First-principles data

According to PBEsol ΔSCF on r²SCAN+rVV10 geometries, an F atom (bonded to C; F-C 1.32 Å; one of 2 alike) of intact adsorbed hexafluoroacetylacetone (enol) on hydroxylated monoclinic HfO2(001), with 7.6 bridging OH per nm² (coverage 0.95 per nm²) (remark: not checked against measurements; at best metastable, as a reacted form is lower) has a core-level F 1s binding-energy shift (relative to F bonded to C in gaseous Hhfac, F-C 1.35 Å) of -0.80 eV.